Crystal, Method, Remark, Energy of adsorption from the free atom (negative for stable adsorption) [eV]
Mg monomer on Mo(211), RPBE, the same calculation in r2SCAN+rVV10 missed its lab check on metal adatoms, -2.003
Zr monomer on Pt(100), RPBE, the same calculation in r2SCAN+rVV10 missed its lab check on metal adatoms, -8.455
single Mg atom adsorbed on Si(111) with a monolayer of Cl (one atop each top-layer Si atom), HSE06+D3(BJ)//r2SCAN+rVV10, "the same calculation in r2SCAN+rVV10 missed its lab check on metal adatoms; the adatom is metastable, as it's lower once it enters or rearranges the surface; the program warned about an electronic state", -0.882
a single Pt adatom on monolayer 1T-HfSe2, HSE06+D3(BJ)//r2SCAN+rVV10, the same calculation in r2SCAN+rVV10 missed its lab check on metal adatoms, -4.598